Compound, Method, Remark, Result
Sn on InAs(110), r2SCAN with HSE06 band edges, this method failed a lab check: a barrier's change between two contacts on one III–V crystal; this method failed a lab check: a barrier's change between two nitrides or other such compounds on Si or Ge, Schottky barrier height for electrons -0.39 eV; Schottky barrier height for holes 0.64 eV
PrHg(110) (Pm-3m)/GeO2(10-10) (P3_121), r2SCAN+rVV10, -, minimum interfacial distance 2.30 Å
ZrO2(110) (Fm-3m) (distorted by relaxation)/RuAl(110) (Pm-3m), r2SCAN+rVV10, an idealized interface; this method failed its lab check, inverse interface capacitance (electronic response only) -0.7 m²/F; ΔEOT (frozen ions) -0.3 Å
β-Ga2O3(001) covered by YH2, r2SCAN with HSE06 band edges, this method failed its lab check, Schottky barrier height for electrons -0.09 eV; Schottky barrier height for holes 4.28 eV
diamond(111) covered by Ti3Au, r2SCAN with HSE06 band edges, this method failed its lab check, Schottky barrier height for electrons 3.88 eV; Schottky barrier height for holes 1.42 eV
Ge(111) covered by YGa2, r²SCAN, -, interfacial energy 0.08 J/m²
Hf(0001) bonded to rock salt-type LiCl(001), r2SCAN+rVV10 with HSE06 band edges, -, Schottky barrier height for electrons 3.11 eV
Ir2P(111) (Fm-3m)/Pt3Ge2(100) (Pnma), r2SCAN+rVV10, -, interfacial work of separation 3.37 J/m²; minimum interfacial distance 2.58 Å; work function difference (Ir2P minus Pt3Ge2) -0.07 eV